Simulation summary

With DFT (PBEsol), we obtain for Cu at the Σ5 (001) twist grain boundary in fcc Al (0.80 nm² per solute atom) (remark: the same calculation in r2SCAN missed its lab check) an energy change on moving the solute from a substitutional site in bulk Al to the most stable segregation site of -0.29 eV.